Computed values

clean GaN(10-10) surface, N atom (in C4H13N2Si; bonded to 2 C and Si, and to Ga of the surface) of reacted SiH(NMe2)3 (split into C4H13N2Si (on Ga and N) and C2H6N (on Ga)), adsorbed at an areal density of 1.01/nm² / r²SCAN ΔSCF on r²SCAN+rVV10 geometries (remark: not checked against measurements; other products may be lower) / core-level N 1s binding-energy shift (relative to N bonded to 2 C and Si in gaseous SiH(NMe2)3): 0.84 eV / initial-state part of the N 1s shift (relative to N bonded to 2 C and Si in gaseous SiH(NMe2)3): 2.54 eV / final-state (screening) part of the N 1s shift (relative to N bonded to 2 C and Si in gaseous SiH(NMe2)3): -1.70 eV
amorphous HfO2 with a surface OH density of 6.7 nm⁻², N atom (bonded to 2 C and Hf; accepting an H bond from O) of intact adsorbed HfCp(NMe2)3, adsorbed at an areal density of 0.84/nm² / PBEsol ΔSCF on r²SCAN+rVV10 geometries (remark: not checked against measurements; one small patch, and a learned potential made the glass; at best metastable, as a reacted form is lower; a bond of the surface opens) / core-level N 1s binding-energy shift (relative to N bonded to 2 C and Hf in gaseous HfCp(NMe2)3, a mean over 3 such atoms): -0.33 eV
Si3N4/Al0.25Ga0.75N system (polar Al0.25Ga0.75N orientations), N atom (bonded to 1 H at 1.03 Å, 2 Si at 1.84 to 2.10 Å and 1 Ga at 2.03 Å; 3.4 Å from the defect's centre; 1.3 Å into the amorphous Si3N4 from the interface at the metal face (0001) of Al0.25Ga0.75N) at a Ga dangling bond (backed by three N) (charge -1; 0.5 Å into the Al0.25Ga0.75N from the interface at the metal face (0001) of Al0.25Ga0.75N) in a stack / r²SCAN ΔSCF on HSE06 geometries (remark: atoms' shifts narrowly missed their lab check; one small model of the interface; the defect has rebonded away from its first site) / core-level N 1s binding-energy shift (relative to the same atom without the defect): -1.09 eV
wurtzite aluminum nitride [P63mc, No. 186], yttrium–vacancy defect pair (Y_{Al}–V_{N}), charge +1, atom: N with 3 Al at 1.87 Å and 1 Y at 2.19 Å, 2.2 Å from the defect / PBEsol ΔSCF on r²SCAN geometries (remark: such values missed their lab check) / core-level N 1s binding-energy shift (relative to the perfect crystal): 0.06 eV
hydroxylated α-Al2O3(0001) termination with 15.3 μ-OH/nm², N atom (in a molecule with no bond to the surface; bonded to 2 H and C; accepting an H bond from O, donating an H bond to O) of intact adsorbed BuNH2, adsorbed at an areal density of 0.73/nm² / HSE06 ΔSCF on r²SCAN+rVV10 geometries (remark: not checked against measurements) / core-level N 1s binding-energy shift (relative to N bonded to 2 H and C in gaseous BuNH2): -0.90 eV
α-cristobalite SiO2(101) with 4.9 single silanols per nm², N atom (in C2H7NOSb; bonded to 2 C and Sb; accepting an H bond from O) of the adsorbed product of the step O-Sb(NMe2)2* + H2O → O-Sb(NMe2)(OH)* + HNMe2 (earlier: Sb(NMe2)3 binds at O-H and loses NMe2 as HNMe2), coverage 0.61 per nm² / HSE06 ΔSCF on r²SCAN+rVV10 geometries (remark: not checked against measurements; the product may have lower forms; less sure, as electrons probably drifted into a level that the hole pulls down) / core-level N 1s binding-energy shift (relative to N bonded to 2 C and Sb in gaseous Sb(NMe2)3): 1.27 eV
Si3N4(0001) (β phase, OH: 6.0 nm⁻², NH: 6.0 nm⁻²), N atom (in C8H25N4Ti; bonded to 2 C and Ti; one of 3 alike) of reacted Ti(NMe2)4 (turned into C8H25N4Ti (with H from the slab, on O)), adsorbed at an areal density of 0.67/nm² / HSE06 ΔSCF on r²SCAN+rVV10 geometries (remark: not checked against measurements; the surface is metastable, as it has a lower form; other products may be lower) / core-level N 1s binding-energy shift (relative to N bonded to 2 C and Ti in gaseous Ti(NMe2)4): 0.05 eV
clean Si(100)-p(2×2) surface with asymmetric dimers, N atom (bonded to 2 C and Zr; one of 2 alike) of intact adsorbed Zr(NEtMe)4, adsorbed at an areal density of 0.42/nm² / HSE06 ΔSCF on r²SCAN+rVV10 geometries (remark: not checked against measurements; partly dissociated, with a bond stretched by over 18%) / core-level N 1s binding-energy shift (relative to N bonded to 2 C and Zr in gaseous Zr(NEtMe)4): 0.20 eV
clean Cu(100), N atom (in C2H6N; bonded to 2 C, and to 2 Cu of the surface) of the adsorbed product of the step Ti(NMe2)4 → Ti(NMe2)3* + NMe2*, adsorbed at an areal density of 0.99/nm² / r²SCAN ΔSCF on r²SCAN+rVV10 geometries (remark: not checked against measurements; the product may have lower forms) / core-level N 1s binding-energy shift (relative to N bonded to 2 C and Ti in gaseous Ti(NMe2)4, after adding the adsorbate-free surface's work function): -0.43 eV / initial-state part of the N 1s shift (relative to N bonded to 2 C and Ti in gaseous Ti(NMe2)4, after adding the adsorbate-free surface's work function): 1.81 eV / final-state (screening) part of the N 1s shift (relative to N bonded to 2 C and Ti in gaseous Ti(NMe2)4, after adding the adsorbate-free surface's work function): -2.24 eV